Simulation summary

## C₄H₆N₆Se₃ (space group C2/c)
mBEEF results
remark: doubtful: it includes the strain energy of another functional's geometry
formation enthalpy: 0.05 eV/atom